First-principles data

cubic scandium oxide (Ia-3), complex of a substitutional F impurity at the O site and a substitutional F impurity at the O site, charge -2, atom: Sc with 4 O at 2.05 to 2.27 Å and 1 F at 2.13 Å, 1.9 Å from the defect
functional: r2SCAN ΔSCF
remark: such values missed their lab check, which had only other elements
core-level Sc 2p binding-energy shift (relative to the same site in the perfect crystal): -3.09 eV
core-level Sc 2p binding-energy shift (relative to the mean over Sc's sites in the perfect crystal): -3.12 eV
initial-state part of the Sc 2p shift (relative to the same site in the perfect crystal): -1.48 eV
final-state (screening) part of the Sc 2p shift (relative to the same site in the perfect crystal): -1.61 eV